Computed values

According to PBEsol+DMFT, MnCoGe in Pnma, No. 62 (+2.25% shear strain between [100] and [001]) has a largest lasting moment of a d shell in the paramagnet of 3.000 μB and a largest instantaneous moment of a d shell of 3.275 μB.
At the TM level, C2H4O2SSe in Pc, No. 7 shows a hole mass (harmonic mean over directions) of 1.641 m_e.
At the DFT-r2SCAN level, FeMnSb2O8 in Cmmm shows a density of states within about 0.4 eV of the Fermi level of 0.150 states/eV per atom, a spin polarisation near the Fermi level of -25.96 % and a largest spin moment on one atom of 4.158 μB.
According to r2SCANh, GdCdAsO in P4/nmm, No. 129 (-1.6% biaxial strain in the (001) plane) has a magnetic moment of 1.75 μB/atom.
At the DFT-HSE06 level, PbZn5S5Se in P3m1 shows a calculated smallest direct gap of 2.062 eV and a hole mass (harmonic mean over directions) of 0.759 m_e.
At the r2SCAN+D3(BJ) level, CuC2N3 in Cmcm, No. 63 (-2% uniaxial strain along [001]) (remark: doubtful) shows a hole mass (harmonic mean over directions) of 1.272 m_e.
According to EAM (force field), ZrFeCo4 in F-43m, No. 216 has a bulk modulus of 194 GPa.
According to r2SCAN+D3(BJ), SnMo3SSe7 in Pm has a volume of 21.6 Å³/atom.
At the PBEsol+DMFT level, VCr2CoRh4 in I4/mmm, No. 139 shows a largest lasting moment of a d shell in the paramagnet of 1.408 μB, a largest instantaneous moment of a d shell of 2.505 μB and a mass enhancement of the quasiparticles of 2.069.
According to PET-OMat-S (machine-learned potential), Ba2IrO6 in Fm-3m, No. 225 (+4.5% biaxial strain in the (110) plane) has a volume of 16.6 Å³/atom.
According to DFT-PBEsol, Mg2Fe3Ga in R-3m, No. 166 has a lattice constant a of 4.906 Å, a lattice constant c of 12.09 Å, a density of 5.649 g/cm³ and a mean distance to the nearest neighbour of 2.591 Å.
According to DFT-r2SCAN, ZnSiO3 in R32, No. 155 (-1% biaxial strain in the (0001) plane) has an electron effective mass of 0.34 m_e.
At the rVV10 level, KrF3 in P21/c, No. 14 (at 1.5 GPa) (remark: without LO-TO splitting) shows a highest zone-center phonon of 553 cm-1.
At the HSE06+D3(BJ) level, C8H8I4 in P21/c (+1% uniaxial strain along [010]) shows a volume of 14.9 Å³/atom.
At the DFT (LDA) level, Sc2Ni9Ga in P4/mmm, No. 123 (-1.2% biaxial strain in the (001) plane) (remark: doubtful) shows an energy relative to the unstrained cell of 2.153 meV/atom and a mean in-plane stress, positive in tension of -2.603 GPa.
According to DFT-HSE06, Yb2AgAuIn4 in Amm2, No. 38 has a calculated band gap of 0.00 eV.
According to r2SCAN+rVV10, Mo2SSe3 in Pm, No. 6 (on the lattice of Hf2SSe3) has a density of states within about 0.2 eV of the Fermi level of 0.496 states/eV per atom.
At the DFT-r2SCAN level, NpGa3 in P4/mmm (remark: not the ground state) shows a magnetic moment of 0.00 μB/atom.
According to HSE06+BSE, CSe2 in Pbcn, No. 60 has a binding energy of the lowest direct exciton of 1.996 eV.
According to DD-r2SCANH, C10H8I2N2Pt in C2/c, No. 15 (at 2 GPa) has a calculated band gap of 3.15 eV.
According to r2SCAN+rVV10, Sn6SSeTe4 in Cm (on the lattice of Pb6SSeTe4) has a calculated band gap of 0.32 eV.
According to DFT-PBEsol, MgSnF6 in P4/mmm (P4/mmm order with 67% unlike pairs) has a volume of 15.8 Å³/atom.
According to mBJ, MgHfSi2O7 in C2, No. 5 has a calculated band gap of 7.15 eV.
According to DFT-r2SCAN, BaSr4SnS6 in C2/m, No. 12 has a median energy of the optical transitions of 5.595 eV.